First-principles data

Task: estimate the r²SCAN result for the point defect Va_Te⁰ (site 2 of 4) in MgCd₆Se₃Te₄ [R3m] (42-atom cell, from the pure elements).
Answer: energy of formation 2.8 eV

Q: What does MACE-MPA-0 (machine-learned potential) give for the point defect Va_Hf⁰ in barium hafnium arsenide BaHfAs₂ [P6₃/mmc] (32-atom cell, from the pure elements)?
A: The energy of formation is 5.1 eV.